an O vacancy near the interface of orthorhombic HfO2(100) on amorphous SiO2, 3.0 Å into the amorphous SiO2 from interface 1, at a site bonded to 2 Si / HSE (remark: one site in one model; a metastable level; this method missed its lab check; includes rebonding) / vertical level above valence band of orthorhombic HfO2 (charge +1 to 0): 5.55 eV / relaxation energy after the vertical transition (charge +1 to 0): 3.71 eV / mass-weighted displacement ΔQ between the charge states (+1/0): 11.2 amu^½ Å